First-principles data

Calculations on the Ta-Fe-Al compound TaFe₉Al₂ (P4/mmm, No. 123) with DFT-r2SCAN yield an on-site magnetic moment m_Ta of -0.62 μ_B and an on-site magnetic moment m_Al of -0.16 μ_B.
With DFT-r2SCAN, we obtain for the Hf-V-Mn compound HfVMn (Imma, No. 74) (remark: metallic, and in good metals electrons carry most of the heat) a B/G ratio of 1.60, a longitudinal sound velocity v_L of 4.61 km/s, a v_t of 2.69 km/s, a v_m of 2.99 km/s, a Θ_D of 353 K and a glass limit of κ_lat of 0.88 W/mK.
Calculations on radium strontium rhodium oxide (Ra₂SrRhO₆) (Fm3̄m, No. 225) with DFT-r2SCAN yield a magnetization M of 0.00 μB/atom.
Calculations on the Hf-Ru-Al compound HfRu₄Al₃ (Pmmm, No. 47) with DFT-r2SCAN yield an Im ε_inter at ħω = 3 eV of 14 and an Im ε_inter at ħω = 5 eV of 10.